Computed values

* ferroelectric orthorhombic HfO2, titanium-for-hafnium substitution, charge +1, spin 1/2, about C1 symmetry, nucleus: Ti with 7 O at 1.89 to 2.26 Å, part of the defect, 2.14 Å from the atom with the most spin: PBEsol on HSE06 geometries (remark: not checked against measurements; a lower, rearranged state exists; the electron may be partly the host's own) ⁴⁷Ti quadrupolar coupling constant 30.3 MHz
* bare Ta(110) surface, band of the bend of CH bonded to two C and Ru (the 6th highest in wavenumber of 6 such; 3 modes per cell) at the reacting site after the step RuCp2 → Ru(C5H5)* + C5H5*, 1.2 nm² cell: r2SCAN+rVV10 (remark: not checked against measurements; the product may have lower forms) IIR per cell (E ⊥ surface) 66 km/mol
* decomposition of surface-bound CH3CH(CH3)OH to surface-bound CH3C(CH3)OH and H on Ir(111) with 2.9 coadsorbed CH2CHCH2 per nm², 1.03 nm² cell: rev-vdW-DF2 (remark: the layer rearranges into a higher form than its reference, and a lower one may exist) d(C–H) at the transition state for the bond being cleaved 1.67 Å, ν_imag of the transition state (magnitude, slab frozen) 701 cm⁻¹, Bader charge on the adsorbate in the transition state (net) 0.11 e, zero-point vibrational energy correction to the forward reaction barrier -0.17 eV
* lone Ge ad-atom on Pt(111): r2SCAN+rVV10 (remark: this method missed its lab check on barriers; the program warned about an electronic state) ΔE_hop, easy direction 0.273 eV
* Ga-Zn-O in the amorphous phase (Ga:Zn at. ratio 2:1), O atom (bonded to 2 Ga and 1 Zn; 2.60 Å from the defect) at an O vacancy holding two H (charge 0; as two H on metals; the missing O was bonded to 2 Ga and 1 Zn; nearest metals Ga at 1.7 Å, Zn at 1.8 Å, Ga at 2.1 Å, Ga at 3.0 Å and Ga at 3.3 Å): HSE06 on r2SCAN geometries (remark: such values missed their lab check; a learned potential made the glass) C_Q(¹⁷O) 5.15 MHz
* ordered Mg0.5Zn0.5Se [No. 115], phosphorus-for-selenium substitution, an ordered alloy: DD-RSH-CAM distance between P and its nearest neighbor Zn in the 0 charge state 2.36 Å, P off-site displacement, q = 0 0.14 Å
* antiferrodistortive TiSrO3, vanadium-for-titanium substitution, charge +1: DFT (r2SCAN) mean QTAIM charge q(O) of 3 atoms 1.8 Å from the centre of the defect -1.19 e, mean QTAIM charge q(O) of 3 atoms 2.0 Å from the centre of the defect -1.27 e, Bader charge on a single Sr atom at 3.3 Å from the defect centre 1.63 e, mean QTAIM charge q(Sr) of 7 atoms 3.4 Å from the centre of the defect 1.63 e, mean QTAIM charge q(Ti) of 2 atoms 3.9 Å from the centre of the defect 2.29 e, Bader charge on a single O atom at 4.3 Å from the defect centre -1.29 e
* perovskite (BaZrO3)_8 containing 1 substitutional Zn at Ba positions, stress-free, space group P1, pseudocubic axes a ≤ b ≤ c, single domain at 0 K and fixed strain: r2SCAN+rVV10 with PBEsol's Born charges and ε∞ (remark: not checked against measurements; the cell is polar, so this may be a frozen ferroelectric's response) dielectric constant along a between fields of ±1 MV/cm 34.5, induced polarization P_ind (1 MV/cm, E ∥ a, stiffer sense) 2.95 μC cm⁻², volumetric energy density on charging to 1 MV cm⁻¹ in the dielectrically stiffer sense along a 1.46 J/cm³, change in a-axis polarization from 0 to 1 MV/cm for the field polarity with the larger response 2.98 μC cm⁻², energy stored per unit volume at 1 MV/cm along a, in the more easily polarised sense 1.50 J/cm³
* C transport along the coincidence interface of Cu(111) with Ti(0001), matched at 4:3 surface cells, rotated by 30°, Ti strained by -0.6% and -0.6%: DFT (PBEsol) (remark: the same calculation in r2SCAN missed its lab check; an idealized interface; the defect probably lies lower away from the interface) energy difference between interstitial C and the most stable state of C there 0.00 eV
* In on P's site near the interface of Al2O3 on In-terminated InP(001), 1.1 Å into the InP from interface 2, the lower cation-terminated (001) face of InP against Al2O3, at a site bonded to 4 In: hybrid DFT (HSE06) (remark: one site in one model; includes a wider rearrangement of the stack; this method missed its lab check; includes rebonding) ΔQ = (Σ mi ΔR_i²)^½ between charge states +2 and 0 23.2 amu^½ Å
* amorphous In-Ga-Zn-O (In:Ga:Zn = 2:1:3), O atom (bonded to 2 In and 2 Zn; 3.62 Å from the defect) at an O vacancy (charge 0; the missing O was bonded to 2 In and 1 Zn; nearest metals In at 1.7 Å, In at 2.2 Å, Zn at 2.4 Å, In at 3.0 Å and In at 3.1 Å): HSE06 on r2SCAN geometries (remark: such values missed their lab check; a learned potential made the glass) C_Q(¹⁷O) 3.11 MHz
* SiHI2 on the Si-terminated (112) surface of tetragonal MoSi2 bearing 4.0 N(CH3)2 species per nm², 1.24 nm² cell: RPBE//rev-vdW-DF2 (remark: the same calculation in rev-vdW-DF2 missed its lab check on clean surfaces; the surface itself rearranges) formation energy relative to HI(g), SiH4(g) and H2(g) 0.41 eV
* V_Ge close to the interface between pseudomorphic Ge and Si(001), 8.0 Å into the Ge from interface 1, at a site bonded to 4 Ge, Fermi level at the VBM of Ge, against Ge: DFT (r2SCAN) (remark: one site in one model; not checked against measurements) E_form(q = 0) 1.58 eV, E_form(q = -1) 1.46 eV, E_form(q = -2) 1.52 eV
* bare Si(100) surface with buckled (asymmetric) dimers ordered p(2×2), reaction CoCp2 → Co(C5H5)* + C5H5* (dissociative adsorption), 1.18 nm² cell: r2SCAN+rVV10 (remark: this method missed its lab check on barriers; a lower path may exist; its electronic state is in doubt; the saddle covers only part of the step) activation barrier relative to the adsorbed state 1.06 eV, relative energy of the transition state (zero = separated reactants) -1.26 eV
* amorphous In-Ga-Zn-O (In:Ga:Zn = 4:1:1), O atom (neighbours Ga at 1.88 Å (which has 4 O), Ga at 1.96 Å (4 O), Zn at 2.15 Å (3 O), In at 2.16 Å (5 O); 2.33 Å from the defect) at an O vacancy (charge 0; the missing O was bonded to 2 In, 1 Ga and 1 Zn; nearest metals Zn at 1.7 Å, Ga at 2.0 Å, In at 2.4 Å, In at 2.6 Å and Ga at 3.2 Å), 1 eV broadening, energy scale calibrated to ZnO's measured peak: r2SCAN with half a core hole (remark: not checked against measurements; a learned potential made the glass) O K-edge absorption cross section at the 1st of 2 peaks 1.20 Mb, maximum cross-section σ_max of O K-edge absorption peak 2 of 2 1.31 Mb
* Ba- and Mo-codoped o-ZrO2 (Pca2₁), Ba at 3.12% and Mo at 3.12% of the cation sublattice, stress-free, one quasi-random Zr30BaMoO64 cell: DFT (r2SCAN) (remark: not checked against measurements; uncertain, as one strain is very soft) bulk modulus K (VRH) 143 GPa, VRH shear modulus 84 GPa
* Hf-O bond breaking by H2O in the water-solvated Hf(OH)3-OHf(OH)3 cluster model of HfO2, 4 further explicit waters, in pure water, hydrolysis: r2SCAN-D4/SMD//B3LYP-D4 (remark: this method missed its lab check; includes the metal's uptake of water; the metal may hold too few waters; forms with a further bridge, which can be much lower, were left out) free energy of the pre-reaction complex with respect to the isolated reactants at 25 °C -113.8 kJ mol⁻¹, Gibbs energy of activation Δ‡G from separated reactants (hafnium–oxygen bond cleavage, T = 25 °C) -59.7 kJ mol⁻¹, product-complex free energy at 25 °C, referenced to the free reactants -88.9 kJ mol⁻¹
* the reaction BH2N(C(CH3)(NCH(CH3)2))(CH(CH3)2)* → BHN(C(CH3)(NCH(CH3)2))(CH(CH3)2)* + H* on Co(0001): rev-vdW-DF2 (remark: this method missed its lab check; a lower, chelated state may have been missed) forward barrier Ea,fwd, referenced to the adsorbed reactant 0.40 eV
* the aqueous cleavage of the Ge-O bond of Ge(OH)3-OGe(OH)3 (a cluster model of GeO2) by H3PO4, 2 further explicit waters, etchant at 1 mol/L, associative path: ωB97M-V/SMD//B3LYP-D4 (remark: this method missed its lab check) activation free energy at 25 °C (largest rise from the reactants or any earlier minimum) 35.0 kJ mol⁻¹, log10 of the reaction rate per bond in 1/s from the Eyring equation at 25 °C with 1 M etchant 6.7, base-10 logarithm of the second-order rate constant per bond in L/(mol·s) from the Eyring equation at 25 °C and infinite dilution 6.7
* glassy InGaZnO4, H atom (neighbours Ga at 1.69 Å (which has 4 O), In at 1.98 Å (4 O); nearest O at 2.40 and 2.48 Å) at an O vacancy holding one H (charge -1; as H on metal; the missing O was bonded to 1 In, 1 Ga and 1 Zn; nearest metals Ga at 1.7 Å, Zn at 1.7 Å, In at 2.4 Å, Ga at 2.6 Å and In at 2.9 Å): HSE06 on r2SCAN geometries (remark: such values missed their lab check, which had only other elements; a learned potential made the glass; it may ionize in a larger cell; metals trap two of the electrons, and in HSE06 such forms are almost never as stable as charge +1) NQCC C_Q for ²H 0.075 MHz, electric field gradient asymmetry parameter 0.16
* Ga7AlAs8 [F-43m], Si on Ga's site, an ordered alloy, on the 4a site with 4 As neighbours at a mean 2.46 Å: DFT (r2SCAN) Bader charge on Si for defect charge state q = +1 1.18 e
* indium arsenide (InAs), tin-for-arsenic substitution, charge +1, 2 unpaired electrons, no free-carrier scattering, 1e20 defects/cm³: r2SCAN + T-matrix and Boltzmann transport (remark: this method missed its lab check on dopants that give free carriers; the defect's scattering is probably a little low; leaves out scattering by the defect's spin or reorientation; rough, as its electronic state depends on the k-points; the host's gap nearly or wholly closes in this functional; sensitive to a small gap between the defect's levels) mean phonon relaxation rate due to defect scattering at 0.5 THz 0.27 ns⁻¹, mean phonon relaxation rate due to defect scattering at 1 THz 19 ns⁻¹, mean phonon relaxation rate due to defect scattering at 1.5 THz 77 ns⁻¹, mean phonon relaxation rate due to defect scattering at 2 THz 65 ns⁻¹
* Ni2Si [Pnma], dissolved Cr, rich limits set by the pure elements or spontaneous vacancies, ignoring other compounds: PBEsol on r2SCAN geometries (remark: not checked against measurements) equilibrium activation energy for diffusion by the interstitial mechanism, relative to its most stable site (Ni-rich limit) 4.54 eV, equilibrium activation energy for diffusion by the interstitial mechanism, relative to its most stable site (Si-rich limit) 4.93 eV
* SiH4 adsorbed on a CoSi2(111) slab, Si-terminated and precovered with 2.7 Cp per nm², 1.49 nm² cell: RPBE//rev-vdW-DF2 (remark: the same calculation in rev-vdW-DF2 missed its lab check on clean surfaces; the search may have missed a lower arrangement of the layer; the clean surface's cell may differ in width) adsorption energy penalty vs. the clean surface (positive = weaker binding) 0.03 eV